First-principles data

When the band of the umbrella of CH3 bonded to Si (2 modes per cell) at the reacting site after the step O-H* + SiMe3(NC4H8) → O-SiMe2(NC4H8)* + CH4 on low-cristobalite SiO2(101) (single-silanol coverage: 4.9 nm⁻²) (1.6 nm² surface cell) is calculated with r2SCAN+rVV10 (remark: such values missed their lab check in r2SCAN+rVV10; the product may have lower forms), the harmonic band position averaged over modes with intensities as weights is 1275 cm-1 and the harmonic frequency with H replaced by D is 1013 cm-1.

We ran r2SCAN on Si substituting for Al adjacent to Li substituting for Al in wurtzite AlN in P6_3mc (charge -1, C1 symmetry, local vibrational mode: the only one, mainly a stretch of N-Si) (remark: may lie within the host's longitudinal optical band) and found that its wave number within the harmonic approximation is 931 cm-1, its ω_harm (defect ²⁸Si → ³⁰Si) is 925 cm-1 and its harmonic wavenumber after ¹⁴N → ¹⁵N isotope substitution at an N site 1.71 Å from the defect Si atom is 913 cm-1.